Computed values

| crystal | case | method | remark | result |
|---|---|---|---|---|
| a-Si3N4 surface at coverages of 4.3 nm⁻² for NH2 and 4.3 nm⁻² for NH | C atom (in a molecule with no bond to the surface; bonded to 2 H, O and C) of intact adsorbed EtOH, 0.86 nm⁻² coverage | PBEsol ΔSCF on r²SCAN+rVV10 geometries | its lab check passed, but had no case like this; one small patch, and a learned potential made the glass; the surface is metastable, as it has a lower form | core-level C 1s binding energy (from the vacuum level of the adsorbate-free surface, calibrated to one measured line) 290.79 eV |
| bare anatase TiO2(101) | C atom (bonded to N and 2 C; C-N 1.36 Å, C-C 1.40 to 1.41 Å) of intact adsorbed benzotriazole, coverage 0.86 per nm² | PBEsol ΔSCF on r²SCAN+rVV10 geometries | its lab check passed, but had no case like this | core-level C 1s binding energy (from the vacuum level of the adsorbate-free surface, calibrated to one measured line) 291.06 eV |
| a-Al2O3 functionalized with OH at 7.2 groups/nm² | C atom (bonded to 3 C and Hf; one of 2 alike) of intact adsorbed Hf(MeCp)2Me(OMe), 0.45 nm⁻² coverage | r²SCAN ΔSCF on r²SCAN+rVV10 geometries | its lab check passed, but had no case like this; one small patch, and a learned potential made the glass; the surface is metastable, as it has a lower form; a bond of the surface opens | core-level C 1s binding energy (from the vacuum level of the adsorbate-free surface, calibrated to one measured line) 289.58 eV |
| (111) surface of platinum with 25% of its fcc hollows occupied by oxygen in a 2×2 superstructure | C atom (in C10H9Ru; bonded to H, 2 C and Ru; one of 9 alike) of the adsorbed product of the step RuCp2 → C10H9Ru* + H* (RuCp2 dissociates at a C-H bond of a ring), 0.94 nm⁻² coverage | r²SCAN ΔSCF on r²SCAN+rVV10 geometries | its lab check passed, but had no case like this; the program warned about the relaxation's electronic state; the product may have lower forms | core-level C 1s binding energy (from the Fermi level, calibrated to one measured line) 284.88 eV |
| low-cristobalite SiO2(101) covered with OCH3 at an areal density of 4.9 nm⁻² | surface C atom (bonded to 3 H, and to C of the adsorbate; 1.6 Å above the adsorbate-free surface's top heavy atom) beside reacted AlMe3 (split into C2H6Al (on O) and C2H6 (with CH3 from the slab, with no bond to the surface)), 0.61 nm⁻² coverage | PBEsol ΔSCF on r²SCAN+rVV10 geometries | its lab check passed, but had no case like this; other products may be lower | core-level C 1s binding energy (from the vacuum level of the adsorbate-free surface, calibrated to one measured line) 289.43 eV |
| clean (100)-oriented TiN surface | C atom (in C2H6N; bonded to 3 H and N; one of 2 alike) of the adsorbed product of the step Zr(NMe2)4 → Zr(NMe2)3* + NMe2*, 0.86 nm⁻² coverage | r²SCAN ΔSCF on r²SCAN+rVV10 geometries | its lab check passed, but had no case like this; the program warned about the relaxation's electronic state; the product may have lower forms; the hole is probably overscreened in this small cell | core-level C 1s binding energy (from the Fermi level, calibrated to one measured line) 286.17 eV |
| Co(0001) (clean surface) | C atom (bonded to 3 H and C; 3.4 Å above the adsorbate-free surface's top heavy atom) of intact adsorbed AlEt3, 1.19 nm⁻² coverage | PBEsol ΔSCF on r²SCAN+rVV10 geometries | its lab check passed, but had no case like this; partly dissociated, with a bond stretched by over 18%; at best metastable, as a reacted form is lower | core-level C 1s binding energy (from the Fermi level, calibrated to one measured line) 284.45 eV |
| bare, distorted (100) surface of cubic TaN | C atom (bonded to 2 O and C, and to N of the surface) of intact adsorbed EtCOOH, 0.65 nm⁻² coverage | r²SCAN ΔSCF on r²SCAN+rVV10 geometries | its lab check passed, but had no case like this; the thin slab distorts; the surface is metastable, as it has a lower form; the slab is probably too thin, so it may be 0.4 eV off; at best metastable, as a reacted form is lower | core-level C 1s binding energy (from the Fermi level, calibrated to one measured line) 288.94 eV |
| fluorinated bixbyite Y2O3(111) slab with 3.1 bridge-site F atoms per nm² of surface | C atom (in C2H3O2; bonded to 2 O and C) of reacted acetic acid (split into C2H3O2 (on Y) and H (on O)), 0.52 nm⁻² coverage | HSE06 ΔSCF on r²SCAN+rVV10 geometries | its lab check passed, but had no case like this; other products may be lower; less sure, as electrons probably drifted into a level that the hole pulls down | core-level C 1s binding energy (from the vacuum level of the adsorbate-free surface, calibrated to one measured line) 293.84 eV |
| bare Ge(100), with buckled dimers (p(2×2)) | C atom (bonded to 3 F and C; one of 2 alike) of intact adsorbed hexafluoroacetylacetone (enol), coverage 0.78 per nm² | HSE06 ΔSCF on r²SCAN+rVV10 geometries | its lab check passed, but had no case like this; less sure, as electrons probably drifted into a level that the hole pulls down | core-level C 1s binding energy (from the vacuum level of the adsorbate-free surface, calibrated to one measured line) 296.73 eV |
| Al(111) (clean surface) | C atom (in C2H5; bonded to 3 H and C; one of 2 alike) of the adsorbed product of the step ZnEt* → Zn* + Et* (earlier: ZnEt2 dissociates at its bond to Et), 0.91 nm⁻² coverage | RPBE ΔSCF on r²SCAN+rVV10 geometries | its lab check passed, but had no case like this; the product may have lower forms | core-level C 1s binding energy (from the Fermi level, calibrated to one measured line) 284.52 eV |
| clean (100)-oriented MgO surface | C atom (bonded to 2 F and C) of intact adsorbed hexafluorobutadiene, 0.71 nm⁻² coverage | r²SCAN ΔSCF on r²SCAN+rVV10 geometries | its lab check passed, but had no case like this; at best metastable, as a reacted form is lower; less sure, as electrons probably drifted into a level that the hole pulls down | core-level C 1s binding energy (from the vacuum level of the adsorbate-free surface, calibrated to one measured line) 294.01 eV |